Computed values

PBEsol on r2SCAN geometries gives Au in solid solution in Mo₃Si (Pm3̄n) (rich limits from the elemental reference phases or the onset of spontaneous vacancy formation, neglecting secondary compound phases) (remark: the same calculation in r2SCAN missed its lab check; this route is in doubt) an equilibrium Ea for Mo-vacancy-assisted diffusion from the ground-state site, Mo-rich of 6.20 eV and an equilibrium activation energy for diffusion by the Mo vacancy mechanism, relative to its most stable site (Si-rich limit) of 3.73 eV.